First-principles data

r²SCAN+rVV10 run on SiO2(101) (α-cristobalite, single SiOH: 4.9 nm⁻²), O atom (in C2H6AlO3; bonded to H and O; donating an H bond to O) of the adsorbed product of the step O-AlMe2* + O3 → O-AlMe(CH2-OOOH)* (earlier: AlMe3 monomer binds at O-H and loses Me as CH4), surface concentration Γ = 0.61 nm⁻² (remark: the product may have lower forms) finished: oxygen–hydrogen bond length = 0.98 Å, bonded O–O distance = 1.43 Å, H···O distance of the donated hydrogen bond = 2.18 Å, z coordinate relative to the highest non-hydrogen atom of the slab without adsorbate = 0.8 Å
r²SCAN+rVV10 run on a-Al2O3 (7.2 OH/nm²), surface O atom (bonded to H and Al, and to Si of the adsorbate; 0.2 Å below the adsorbate-free surface's top heavy atom) beside intact adsorbed SiF2, surface concentration Γ = 0.90 nm⁻² (remark: one small patch, and a learned potential made the glass; the surface is metastable, as it has a lower form; a bond of the surface opens) finished: oxygen–hydrogen bond length = 0.96 Å, oxygen–aluminum bond length = 1.85 Å, interatomic distance of the O-Si bond (substrate to adsorbate) = 1.85 Å